Calculations on As1 Ba4 Br2 Rh1 (P2/m, #10) with r2SCAN+rVV10 yield a volume of 36.2 Å³ per atom. With r2SCAN+rVV10, we obtain for Cs1 P2 S4 Sc1 Se3 (C2, #5) a NN P–S separation of 2.02 Å, a NN P–Se separation of 2.17 Å, a NN Sc–S separation of 2.58 Å and a NN Cs–Se separation of 3.62 Å.